Calculated properties

Within ωB97M-V//ωB97X-D3(BJ), an intermediate of the gas-phase ligand exchange HfI4 + BH3 → HfHI3 + BH2I (singlet, with both the old and the new bonds) (remark: not checked against measurements) is found to have an enthalpy at 298 K relative to the separated reactants of -83.4 kJ/mol. Within transition-state theory on PBEsol with r2SCAN+rVV10's prefactor, a W adatom on Rh(100) (remark: the same calculation in r2SCAN+rVV10 missed its lab check on barriers; the adatom is metastable, as it's lower once it enters or rearranges the surface) is found to have a rate per path of hopping in the easiest direction (25 °C) of 1.3e-15 s⁻¹, a rate per path of hopping in the easiest direction (100 °C) of 3.9e-10 s⁻¹, a rate per path of hopping in the easiest direction (250 °C) of 0.00068 s⁻¹ and a rate per path of hopping in the easiest direction (400 °C) of 2.0 s⁻¹.